Calculated properties

| formula | symmetry | case | method | result |
|---|---|---|---|---|
| tetragonal Rb2K2OI2 | I4/mmm, no. 139 | - | HSE06 | calculated lowest direct bandgap 2.44 eV |
| tetragonal lanthanum copper oxyselenide | P4/nmm, no. 129 | carriers: holes | HSE06 with spin-orbit coupling where it matters, at 300 K | HSE06 density-of-states hole mass mdh 0.84 m_0 |
| KNaNdNbO5 | P4/nmm | - | r2SCAN+rVV10 | elongation ratio of the Wulff shape 1; flatness of the Wulff construction 1.12; percentage of total facet area from the dominant form in the equilibrium morphology 53 %; average surface energy γ_avg of the Wulff particle 0.81 J/m^2; formation energy of a 5 nm nanoparticle -2.843 eV/atom; sphericity of the Wulff shape 0.93 |
| Cr2F5 | C2/c | - | r2SCAN+rVV10 | elastic shear modulus 34 GPa; modulus of elasticity 85 GPa |